compound & system & method & remark & base-10 logarithm of the equilibrium fractional coverage of the intact adsorbate at 250 °C, without reactions \\
\hline
clean (0001) surface of ruthenium & dichlorobis(cyclopentadienyl)hafnium adsorbed on a full inhibitor layer of acetylacetone (enol) (bound by Hacac → C5H7O2* + ½ H2; 2.5 per nm²), surface cell area 1.57 nm², p = 10 Pa & transition-state theory on rev-vdW-DF2//r2SCAN+rVV10 & not checked against measurements; with estimated vibrations & -6.6 \\
clean (110) surface of tungsten & HfCl4 adsorbed on a full inhibitor layer of 1,2,4-triazole (bound by triazole → C2H3N3*; 2.7 per nm²), less one molecule per cell,, surface cell area 1.48 nm², p = 10 Pa & transition-state theory on rev-vdW-DF2//r2SCAN+rVV10 & not checked against measurements; with estimated vibrations & 0.0 \\
clean (110) surface of molybdenum & bis(cyclopentadienyl)dihydridomolybdenum adsorbed on a full inhibitor layer of acetylacetone (enol) (bound by Hacac → C5H7O2* + ½ H2; 3.3 per nm²), surface cell area 1.54 nm², p = 10 Pa & transition-state theory on r2SCAN+rVV10 & not checked against measurements; with estimated vibrations & -8.1 \\
amorphous Si$_3$N$_4$ with surface densities of 4.3 NH$_2$ and 4.3 NH per nm² & tricarbonyl(2,3-dimethylbutadiene)ruthenium adsorbed on a full inhibitor layer of acetylacetone (enol) (bound by Hacac + NH2* → C5H7O2* + NH3; 3.4 per nm²), less one molecule per cell,, surface cell area 1.16 nm², p = 10 Pa & transition-state theory on optB88-vdW//r2SCAN+rVV10 & not checked against measurements; one patch of a glass that a learned potential made; the slab has a lower form; with estimated vibrations & -5.0 \\
bare TiN(100) & tricarbonyl(2,3-dimethylbutadiene)ruthenium adsorbed on a full inhibitor layer of butanethiol (bound by BuSH → C4H9S* + ½ H2; 5.6 per nm²), 1.78 nm² cell, gas at 10 Pa & transition-state theory on r2SCAN+rVV10 & not checked against measurements; its electronic state is in doubt; the reference layer relaxed to a lower form; with estimated vibrations & -11.0 \\
amorphous SiO$_2$ surface bearing 4.1 OH groups per nm² & butyl(dimethylamino)dimethylsilane adsorbed, surface cell area 1.45 nm², p = 10 Pa & transition-state theory on optB88-vdW//r2SCAN+rVV10 & not checked against measurements; one patch of a glass that a learned potential made; the slab has a lower form & -1.8 \\
amorphous HfO$_2$ surface bearing 6.7 OH groups per nm² & tetrakis(dimethylamido)hafnium adsorbed on a full inhibitor layer of bis(dimethylamino)dimethylsilane (bound by SiMe2(NMe2)2 + H* → SiC4H12N* + C2H7N; 1.7 per nm²), less one molecule per cell,, surface cell area 1.19 nm², p = 10 Pa & transition-state theory on HSE06-D3(BJ)//r2SCAN+rVV10 & not checked against measurements; one patch of a glass that a learned potential made; with estimated vibrations & -0.1 \\
amorphous Al$_2$O$_3$ surface bearing 7.2 OH groups per nm² & FC6H4NH2 adsorbed, surface cell area 1.11 nm², p = 10 Pa & transition-state theory on r2SCAN+rVV10 & not checked against measurements; one patch of a glass that a learned potential made; the slab has a lower form & -1.4 \\
amorphous TiO$_2$ surface bearing 4.1 OH groups per nm² & (dimethylamino)trimethylsilane adsorbed, surface cell area 1.46 nm², p = 10 Pa & transition-state theory on r2SCAN+rVV10 & not checked against measurements; one patch of a glass that a learned potential made & -4.4 \\
bare (001) face of TiSi$_2$ in the C54 structure (Strukturbericht notation) & HfCl4 adsorbed on a full inhibitor layer of butylphosphonic acid (bound by BuPO3H2 → PC4H10O3* + H*; 3.8 per nm²), less one molecule per cell,, surface cell area 1.57 nm², p = 10 Pa & transition-state theory on rev-vdW-DF2//r2SCAN+rVV10 & not checked against measurements; the slab has a lower form; with estimated vibrations & 0.0 \\